Calculated properties

Q: What does GGA-PBEsol give for an IrCs$_{2}$Cl$_{6}$(111) slab [Fm$\bar{3}$m, No. 225] (film 17.5 angstroms in thickness)?
A: The E$_{surf}$ is 0.08 J m⁻².

Task: estimate the SevenNet-0+D3(BJ) (machine-learned potential) result for neutral H at an interstitial site in ordered Sn$_{0.75}$Ge$_{0.25}$S$_{0.5}$Se$_{1.5}$ [P$\bar{3}$m1, No. 164] (36-atom supercell, referenced to the pure elements).
Answer: E$_{f}$ 0.01 eV

Q: What does GGA-PBEsol give for the (010) surface of Si2GeN4 [P21/m] (4.4 Å film)?
A: The mean nearest-neighbour (NN) spacing is 1.700 angstrom, the geometric slab thickness excluding atomic radii is 3.670 angstrom and the shortest interatomic distance is 1.615 angstrom.

Q: What does HSEsol give for phenacite-type Ge$_{3}$N$_{4}$?
A: The calculated largest spacing between adjacent energy levels near the Fermi level is 3.670 eV and the calculated E$_{gap}$ (HOMO-LUMO) is 3.670 eV.

Task: estimate the MACE-MPA-0 (machine-learned potential) result for a theta-Al$_{2}$O$_{3}$(100) slab (film 11.6 angstroms in thickness).
Answer: E$_{surf}$ 0.63 J m⁻²
Experimentally, Al2O3 (phase not stated) has a mean surface energy of 0.905 J/m² (polycrystal).

Task: estimate the GGA-PBEsol result for a full-Heusler Co$_{2}$MnSb(110) slab (film 4.2 angstroms in thickness).
Answer: N(E) within ~0.2 eV of E$_{F}$ 1.113 states/eV per atom, spin polarization near the Fermi level -0.05 % and maximum site-projected spin moment 3.404 μB

Task: estimate the GGA-PBEsol result for ZrTiN2 [P4/mmm].
Answer: a 3.118 angstrom, lattice constant c 4.398 angstrom, volumetric mass density 6.491 g/cc, mean nearest-neighbour (NN) spacing 2.199 angstrom and shortest interatomic distance 2.199 angstrom

Q: What does r2SCAN+D3(BJ) give for a nanosheet of Sn$_{5}$CdO$_{6}$ [Pmm2, No. 25] (1 ML)?
A: The mean nearest-neighbour (NN) spacing is 2.157 angstrom, the geometric thickness (center to center of the outermost atoms) is 2.366 angstrom, the a is 4.113 angstrom and the lattice constant b is 10.66 angstrom.

Task: estimate the rev-vdW-DF2 result for a nanosheet of HfSTe [P3m1, No. 156] (2-layer stack) (remark: doubtful: the differences between the cells may be largely numerical noise or rounding).
Answer: N(E) within ~0.2 eV of E$_{F}$ 0.162 states/eV per atom

Task: estimate the WC result for Ti2ZrSnO8 [I-4].
Answer: hole effective mass (harmonic mean over directions) 2.539 m_0 and highest zone-center phonon frequency of the computed cell 754.0 cm⁻¹

Task: estimate the r²SCAN result for As replacing Si in NiPdGeSi [Pmn2$_{1}$, No. 31] (1 out of 8).
Answer: N(E) within ~0.4 eV of E$_{F}$ 0.310 states/eV per atom

Task: estimate the B3LYP result for ordered Al$_{0.5}$Ga$_{0.5}$Sb [P$\bar{4}$m2, No. 115] (remark: doubtful: it includes the strain energy of another functional's geometry).
Answer: ΔH$_{mix}$ relative to GaSb (F$\bar{4}$3m) and AlSb (F$\bar{4}$3m) 2.285 meV atom⁻¹

Q: What does r²SCAN give for an ordered Mg$_{0.5}$Zn$_{0.5}$O(110) slab [P4/mmm, No. 123] (film 17.0 angstroms in thickness)?
A: The ionization potential (IP) is 4.62 eV.

Q: What does GGA-PBE give for the (110) surface of Co3Pd [Pmmm] (8.3 Å film)?
A: The net magnetic moment μ is 1.42 μ_B/atom.

Q: What does LDA give for C replacing P (next to 3 Mn and 6 Ni) in NiMnP [P$\bar{6}$2m, No. 189] (1 out of 9)?
A: The N(E) within ~0.4 eV of E$_{F}$ is 0.778 states/eV per atom, the spin polarization near the Fermi level is -31.84 %, the M$_{tot}$ per cell is 18.73 μB and the maximum site-projected spin moment is 2.303 μB.

Task: estimate the MACE-MPA-0 (machine-learned potential) result for ordered InGa$_{0.5}$Al$_{0.5}$O$_{3}$ [P$\bar{6}$m2, No. 187].
Answer: incompressibility 168 GPa

Task: estimate the LDA result for a RuLi$_{2}$Sb$_{2}$(010) slab [Cmcm, No. 63] (film 21.0 angstroms in thickness).
Answer: E$_{surf}$ 0.25 J m⁻²

Task: estimate the LDA result for a sheet of NbWSe4 [Cm] (1 layer) (remark: doubtful: it includes the strain energy of another functional's geometry).
Answer: E$_{form}$ -0.68 eV atom⁻¹

Task: estimate the PBE+D3(BJ) result for a neutral In monovacancy (next to 1 In and 3 Se) in ordered In$_{0.75}$Ga$_{0.25}$Se$_{0.75}$S$_{0.25}$ [P3m1, No. 156] (32-atom supercell, referenced to the pure elements).
Answer: E$_{f}$ 2.73 eV

Task: estimate the SevenNet-l3i5 (machine-learned potential) result for Ti$_{3}$Ge$_{2}$Si$_{4}$ [C222, No. 21].
Answer: volume 14.8 A^3/atom

Task: estimate the r²SCAN result for a cubic RuSe$_{2}$(001) slab (film 5.9 angstroms in thickness).
Answer: electron affinity (EA) 4.34 eV

Task: estimate the PBE+D3(BJ) result for a neutral Bi vacancy (site 1 of 5) in Bi5SbSeTe5 [P3m1] (36-atom cell).
Answer: calculated E$_{gap}$ (HOMO-LUMO) 0.000 eV

Q: What does GGA-PBE give for Hf2TaNb2CN4 [Cm]?
A: The E$_{form}$ is -1.36 eV atom⁻¹.

Task: estimate the vdW-DF-cx result for a CuPt-ordered In$_{0.5}$Ga$_{0.5}$Sb(11$\bar{2}$0) slab (film 8.9 angstroms in thickness) (remark: doubtful: it includes the strain energy of another functional's geometry).
Answer: E$_{surf}$ 0.52 J m⁻²

Task: estimate the GGA-PBE result for a Ga$_{2}$RuLi(110) slab [Fm$\bar{3}$m, No. 225] (film 10.7 angstroms in thickness).
Answer: E$_{surf}$ 0.97 J m⁻²

Task: estimate the PBE+D3(BJ) result for a nanosheet of 3R-TaS$_{2}$ [R3m, No. 160] (2-layer stack).
Answer: cleavage energy 0.57 J m⁻²

Q: What does GGA-PBE give for the (11-20) surface of GaAlN2 [P3m1] (9.5 Å film)?
A: The electron affinity (EA) is 3.58 eV.

Q: What does GGA-PBE give for a neutral Si vacancy (site 2 of 4) in Si [C2/m] (48-atom cell)?
A: The avg. 1NN radial relaxation around the defect (+ outward, − inward) is -0.020 angstrom and the maximum host-atom displacement Δr$_{max}$ is 0.277 angstrom.

Q: What does PBE+D3 give for an ordered In$_{0.25}$Ga$_{0.25}$Al$_{0.5}$Sb(010) slab [Cm, No. 8] (film 11.0 angstroms in thickness)?
A: The ionization potential (IP) is 4.53 eV.

Task: estimate the r²SCAN result for the (010) surface of RuIr5 [C2/m] (12.1 Å film).
Answer: N(E) within ~0.2 eV of E$_{F}$ 1.084 states/eV per atom

Task: estimate the GGA-PBEsol result for Ga$_{2}$InB$_{2}$P$_{5}$ [I$\bar{4}$m2, No. 119].
Answer: conduction-band effective mass 0.32 m_0

Q: What does WC give for a PdPtFe$_{2}$(110) slab [Pmmm, No. 47] (film 6.5 angstroms in thickness)?
A: The WF is 4.86 eV.